When krypton (space group Im3̄m, No. 229) is calculated with SevenNet-0+D3(BJ) (machine-learned potential), the energy relative to fcc is 6.27 meV atom⁻¹.